First-principles data

| formula | symmetry | system | method | remark | isotropic hyperfine interaction parameter for tantalum-181 [MHz] |
|---|---|---|---|---|---|
| monoclinic HfO2 | P21/c | Sc on Hf's site next to Ta on Hf's site, charge -1, spin 1/2, about C1 symmetry, nucleus: Ta with 7 O at 2.01 to 2.24 Å, part of the defect and with the most spin | HSE | transition-metal guests' couplings missed their lab check; much of the isotropic part may be the PAW potential's error; the PAW potential made test molecules' isotropic parts too large; the orbital term is left out, and may be large; the isotropic part lacks core polarization; in a test radical the isotropic part was over 25% off the all-electron value | -461 |